DFT results

crystal, symmetry, case, theory, remark, formation enthalpy [eV]
monoclinic Ga5InP6, "P2, No. 3", "neutral Va_Ga (site 1 of 3), pure-element reservoirs, 24-atom supercell", r2SCAN, -, 4.6
Ag4Al3, R3, "neutral Al-on-Ag antisite (site 1 of 2), 28-atom cell, Ag-rich", MACE-MPA-0 (machine-learned potential), -, 0.2
IrCoCu2Al6, P3m1, "neutral Cu-on-Co antisite, 40-atom cell, from the pure elements", PBEsol, -, 0.6
AsO3Sb, -, "neutral Va_Sb in a sheet, pure-element reservoirs, 30-atom supercell", r2SCAN+D3(BJ)-ATM, -, 4.4
trigonal Hf4PtSe6Te4, "P3m1, No. 156", "neutral Pt_Se (site 4 of 6), pure-element reservoirs, 45-atom supercell", rVV10, -, 1.6
tetragonal Cu3Ga4IrSr2, "P-4m2, No. 115", "neutral Ga_i, pure-element reservoirs, 30-atom supercell", r2SCAN, -, 1.2
Pb3SnS4, Pmm2, "neutral Sn interstitial, 32-atom cell, from the pure elements", PBEsol, -, 2.4
tetragonal HNRa, "I4mm, No. 107", "neutral Va_N, pure-element reservoirs, 24-atom supercell", PBEsol, -, 1.5
tetragonal CN4Nb2Ti3, "I4mm, No. 107", "neutral Va_Ti (site 3 of 3), pure-element reservoirs, 50-atom supercell", PET-OMat-S (machine-learned potential), -, 2.6
trigonal ordered Mg0.625Zn0.375O, "P3m1, No. 156", "neutral Va_Mg (site 2 of 5), pure-element reservoirs, 48-atom supercell", r2SCAN, -, 8.8
rhombohedral Fe17Y2, "R-3m, No. 166", "neutral Va_Fe (13-fold site), supercell size: 38 atoms, chemical potential limit: Y-rich", r2SCAN, -, 2.4
Ga6Al2P3As5, Pm, "neutral As vacancy (site 1 of 5), 32-atom cell, from the pure elements", PBEsol, -, 3.0
tetragonal AuBi2Ca, "P4/nmm, No. 129", "neutral Va_Au, pure-element reservoirs, 32-atom supercell", r2SCAN, -, 0.3
hexagonal ordered Ta0.5Nb0.5C, "P-6m2, No. 187", "neutral N_i, pure-element reservoirs, 32-atom supercell", GAM, doubtful: it includes the strain energy of another functional's geometry, 2.0
cubic NbOsSb, "F-43m, No. 216", "neutral Va_Os, pure-element reservoirs, 24-atom supercell", PBEsol, -, 3.0
orthorhombic ordered Mg0.375Cd0.375Zn0.25O, "Amm2, No. 38", "neutral Zn_Mg (site 2 of 3), pure-element reservoirs, 32-atom supercell", r2SCAN, doubtful: it includes the strain energy of another functional's geometry, 2.8
monoclinic Ge6S3SeTe2, "Pm, No. 6", "neutral Va_Se, pure-element reservoirs, 48-atom supercell", LDA, doubtful: it includes the strain energy of another functional's geometry, 2.6
tetragonal P3Y2Zr, "I4/mmm, No. 139", "neutral P_i, pure-element reservoirs, 30-atom supercell", PBEsol, -, 1.9
tetragonal Al4Cu3La2Zn, "P-4m2, No. 115", "neutral Al_La, pure-element reservoirs, 30-atom supercell", r2SCAN+rVV10+SOC, doubtful: it includes the strain energy of another functional's geometry, 3.4
hexagonal ordered Zr3Ga0.5Al0.5, "P-6m2, No. 187", "neutral Va_Zr (site 2 of 2), pure-element reservoirs, 24-atom supercell", PBEsol, -, 1.9
orthorhombic Cs2Mn3Se4, "Ibam, No. 72", "neutral Mn_i, pure-element reservoirs, 36-atom supercell", r2SCAN+rVV10, not the ground state; doubtful: it includes the strain energy of another functional's geometry, 1.2
AuCu5, P-62m, "neutral Cu vacancy (next to 3 Au and 9 Cu), 36-atom cell, Cu-rich", optB88-vdW, doubtful: it includes the strain energy of another functional's geometry, 0.4
triclinic CNTi2, "P-1, No. 2", "neutral Va_C (site 1 of 2), pure-element reservoirs, 24-atom supercell", SevenNet-l3i5 (machine-learned potential), -, 1.2
monoclinic Ge3HfN8Si2, "C2/m, No. 12", "neutral Ge_Si, pure-element reservoirs, 28-atom supercell", r2SCAN, -, 2.3
Cr2Ir3B5, Imm2, "neutral Ir-on-Cr antisite, 50-atom cell, from the pure elements", r2SCAN, -, 0.4
Fe2Pt3Ni3, I4122, "neutral Fe-on-Pt antisite (next to 4 Fe, 4 Ni and 4 Pt), 32-atom cell, from the pure elements", r2SCAN, -, 0.3
tetragonal AlZn, "P4/nmm, No. 129", "neutral Al_Zn, supercell size: 32 atoms, chemical potential limit: Al-rich", PBEsol, -, 0.0
monoclinic SbScSeTe2, "C2/m, No. 12", "neutral Va_Se (next to 6 Sc), pure-element reservoirs, 30-atom supercell", rVV10, doubtful: it relaxed to a cell whose proportions differ from the given one's by over 8%, 4.0
hexagonal N2SZr3, "P63/mmc, No. 194", "neutral N_i, pure-element reservoirs, 48-atom supercell", HSE06, doubtful: it includes the strain energy of another functional's geometry, 2.0
Ti3Ta2Ru4Co, P4mm, "neutral Ti-on-Ta antisite (site 1 of 2), 40-atom cell, from the pure elements", r2SCAN, -, -1.0
tetragonal AuBa2Pd4Sn3, "P-4m2, No. 115", "neutral Va_Au, pure-element reservoirs, 40-atom supercell", r2SCAN, -, 1.1
Mg2TiIn3S8, R-3m, "neutral Mg vacancy, 28-atom cell, from the pure elements", PET-OMat-S+D3(BJ) (machine-learned potential), -, 2.7